Calculated properties

According to r2SCAN+rVV10//rev-vdW-DF2, the bond scission of adsorbed CH<sub>3</sub>CH<sub>2</sub>OH that gives CH<sub>2</sub>CH<sub>2</sub>OH* and H* on copper (111) (remark: the same calculation in rev-vdW-DF2 missed its lab check) has an E<sub>a</sub> from the adsorbed reactant of 1.36 eV and an E<sub>a</sub>,app (from the gas-phase reactant) of 0.70 eV. At the optB88-vdW//r2SCAN+rVV10 level, the reaction N-[C4H8O]* + Hf(NMe2)4 → N-Hf(NMe2)3* + [C4H8O]NMe2* (Hf(NMe2)4 = tetrakis(dimethylamido)hafnium) at a full inhibitor layer of butanal (bound by butanal → C4H8O*; 0.9 per nm²) on NH<sub>2</sub>/NH-terminated amorphous Si<sub>3</sub>N<sub>4</sub> (4.3 NH<sub>2</sub>/nm², 4.3 NH/nm²) (1.16 nm² cell) (remark: not checked against measurements; its edge-sharing tetrahedra may be unusually reactive; one patch of a glass that a learned potential made; the slab has a lower form) shows an E<sub>TS</sub> relative to the separated reactants of 0.85 eV, a ΔE‡ (from the adsorbed state) of 2.13 eV and a reaction energy from the separated reactants to the adsorbed products of -0.54 eV. At the transition-state theory on RPBE with PBEsol's prefactor level, a single Ru adatom at an A step (with a square microfacet) of Ru(0001) (remark: the same calculation in r2SCAN+rVV10 missed its lab check on barriers; the prefactor is assumed, and may be tenfold off) shows a push-out rate per path for descending the step at 25 °C of 1200 s⁻¹, a push-out rate per path for descending the step at 100 °C of 96000 s⁻¹, a push-out rate per path for descending the step at 250 °C of 1.4e+07 s⁻¹ and a push-out rate per path for descending the step at 400 °C of 2.2e+08 s⁻¹. At the r²SCAN level, wurtzite Al<sub>0.83</sub>Sc<sub>0.17</sub>N alloyed with Gd at 16.7% of the cation sites (stress-free, one quasi-random Al32Sc8Gd8N48 cell, single domain) (remark: not checked against measurements) shows a piezoelectric tensor element e33 of 2.00 C m⁻², a piezoelectric tensor element e31 of -0.65 C m⁻², a piezoelectric tensor element e15 of -0.34 C m⁻² and an e31,f of -1.69 C m⁻². According to B3LYP-D4/C-PCM, the first transition state in the aqueous cleavage of the Si-N bond of Si(NHSiH3)2F-NHSiH3 (a cluster model of silicon nitride) by HF with acetic acid (3 further explicit waters, etchant at 1 mol/L, its parts already together, associative path; at this point: Si-F forms) has a Si–N_LG distance (LG: leaving group) of 1.735 Å, an imaginary-mode frequency ν<sub>i</sub> (magnitude) of 77 1/cm, a bond-forming Si–F distance of 2.444 Å and an angle of the bond being formed to the leaving-group bond of 80 deg. At the r2SCAN molecular dynamics level, the recoil ejection of TiO from the surface of initially bare TiN(100), then modified (N replaced by 2 O: 2.8 per nm²) (kick along the outward normal to the group TiO as a whole, which has 3 Ti-N and 2 Ti-O bonds to the surface and whose Ti lies 1.64 Å below the highest atom, 0.71 nm² cell at 0 K, one trajectory after a recoil of 6.981 eV) shows a spin magnetic moment within the atom-centered spheres of the TiO at 152.31 fs into the trajectory of 1.12 μB. At the PBEsol on r2SCAN geometries level, the recoil ejection of SiH2 from the surface of hydrogen-terminated Si<sub>0.5</sub>Ge<sub>0.5</sub> (100)-(2×1) with singly capped dimer atoms, modified by adding 1.6 × 10¹⁴ cm⁻² of HCl (kick along the outward normal to the group SiH2 as a whole, which has 1 Si-Si and 1 Si-Ge bonds to the surface and whose Si lies 1.87 Å below the highest atom, 1.22 nm² cell at 0 K) (remark: not checked against measurements) shows a frozen-geometry removal energy E<sub>rem</sub> of neutral SiH<sub>2</sub> of 4.87 eV. According to DD-RSH-CAM, Co at an interstitial site in zirconium(IV) oxide in Pca2<sub>1</sub>, No. 29 (remark: a lower state may be missing; this method missed its lab check on levels) has a free-to-bound emission linewidth at room temperature (hole capture in charge state +1) of 0.69 eV.